RPBE//rev-vdW-DF2 gives the surface reaction HCOOH* → HCO* + OH* on Ru(10$\bar{1}$5) precovered with 1.8 (Cp)/nm² (1.69 nm² of surface per periodic cell) (remark: any barrier to entering the layer is left out) a saddle-point energy with respect to the gaseous reactant of 0.15 eV.